When ZrZnSb2 (space group P4/mmm) is calculated with DFT (r2SCAN), the R at λ = 450 nm is 54 %, the R at λ = 550 nm is 63 %, the R at λ = 633 nm is 63 % and the R at λ = 650 nm is 62 %.
We ran DFT (r2SCAN) on CrIr₂Pd (space group R3̄m, #166) and found that its R at λ = 450 nm is 66 %, its R at λ = 550 nm is 68 %, its R at λ = 633 nm is 71 % and its R at λ = 650 nm is 71 %.
We ran DFT (r2SCAN) on Ga₂Sc (space group Imma, #74) and found that its R at λ = 450 nm is 55 %, its R at λ = 550 nm is 53 %, its R at λ = 633 nm is 49 % and its R at λ = 650 nm is 49 %.
We ran DFT (r2SCAN) on Nb₂Ru₃Zr (space group Cmmm, #65) and found that its R at λ = 450 nm is 59 %, its R at λ = 550 nm is 56 %, its R at λ = 633 nm is 53 % and its R at λ = 650 nm is 52 %.